{"compound": "MgZn3S4", "space_group": "P-43m", "method": "DFT-r2SCAN", "electron band mass [m₀]": 0.22}
{"compound": "yttrium oxytungstate", "space_group": "P2_12_12_1", "method": "DFT-r2SCAN", "electron band mass [m₀]": 4.40}
{"compound": "Na2RhNpSe4", "space_group": "P2/m", "method": "DFT-r2SCAN", "electron band mass [m₀]": 0.68}
{"compound": "Hg3OCl4", "space_group": "P2_13", "method": "DFT-r2SCAN", "electron band mass [m₀]": 0.35}
{"compound": "lithium hydrazinium fluoroberyllate", "space_group": "Pna2_1", "method": "DFT-r2SCAN", "electron band mass [m₀]": 1.10}
{"compound": "CdGe5Br12", "space_group": "C2/m", "method": "r2SCAN+rVV10", "electron band mass [m₀]": 0.48}
{"compound": "Rb2CaUS4", "space_group": "P2/m", "method": "r2SCAN+rVV10", "electron band mass [m₀]": 3.30}
{"compound": "(BBrCl2)(BBr3)", "space_group": "Pm", "method": "r2SCAN+rVV10", "electron band mass [m₀]": 2.70}
{"compound": "TlPt2Se3", "space_group": "P-3m1", "method": "DFT-r2SCAN", "electron band mass [m₀]": 0.39}
{"compound": "Ag5GaCl8", "space_group": "I-4", "method": "r2SCAN+rVV10", "electron band mass [m₀]": 0.50}
{"compound": "C15H16N4O", "space_group": "P-1", "method": "r2SCAN+rVV10", "electron band mass [m₀]": 9.60}
{"compound": "La3CuO6", "space_group": "P2/m", "method": "DFT-r2SCAN", "electron band mass [m₀]": 2.20}
{"compound": "NaCaVO4", "space_group": "Cmcm", "method": "DFT-r2SCAN", "electron band mass [m₀]": 4.30}
{"compound": "MgGaF5", "space_group": "P2_12_12_1", "method": "DFT-r2SCAN", "electron band mass [m₀]": 0.59}
{"compound": "silicon disulfide", "space_group": "I2_12_12_1", "method": "DFT-r2SCAN", "electron band mass [m₀]": 0.69}
{"compound": "Rb4AsH", "space_group": "C2/c", "method": "r2SCAN+rVV10", "electron band mass [m₀]": 0.74}
{"compound": "K3Pm2DyS6", "space_group": "C2/m", "method": "r2SCAN+rVV10", "electron band mass [m₀]": 0.56}
{"compound": "Ba2PaSb3", "space_group": "C2/m", "method": "r2SCAN+rVV10", "electron band mass [m₀]": 1.30}
{"compound": "RbAgScCl5", "space_group": "C2/c", "method": "r2SCAN+rVV10", "electron band mass [m₀]": 1.70}
{"compound": "C13H22O2", "space_group": "Cc", "method": "r2SCAN+rVV10", "electron band mass [m₀]": 7.40}
{"compound": "NdYBr5", "space_group": "P2_1/m", "method": "r2SCAN+rVV10", "electron band mass [m₀]": 1.70}
{"compound": "Ca(OH)Br", "space_group": "P63mc", "method": "DFT-r2SCAN", "electron band mass [m₀]": 0.38}
{"compound": "Cs2CrH5", "space_group": "P4/mmm", "method": "DFT-r2SCAN", "electron band mass [m₀]": 1.10}
{"compound": "Sb2P4O13", "space_group": "C2/c", "method": "r2SCAN+rVV10", "electron band mass [m₀]": 1.70}